orthorhombic CsInI4 (Cmmm, orthorhombic) was studied in r2SCAN, where its average electron effective mass equals 0.41 mₑ.

AlGaO3 (R3c) (+1.2% biaxial strain in the (0001) plane) was studied in LDA, where its average electron effective mass equals 0.34 mₑ.

hexagonal titanium orthosilicate (P6_3mc, hexagonal) was studied in PBEsol, where its average electron effective mass equals 2.80 mₑ.

rhombohedral Mg4SeTe3 (R3m, rhombohedral) was studied in TPSS, where its average electron effective mass equals 0.22 mₑ.

monoclinic Sc6AlN7 (C2/m, monoclinic) was studied in r2SCAN+rVV10 (remark: doubtful), where its average electron effective mass equals 0.28 mₑ.

trigonal Mg8S4Se3Te (P3m1, trigonal) ((0001)-plane biaxial strain: +2.25%) was studied in LDA, where its average electron effective mass equals 0.20 mₑ.

Within PBEsol, cubic spinel zinc indate (under uniaxial strain of +2% in the [110] direction) is found to have an average electron effective mass of 0.17 mₑ.

cubic BaSrHfPbO6 (F-43m, cubic) was studied in r2SCAN (remark: doubtful), where its average electron effective mass equals 0.40 mₑ.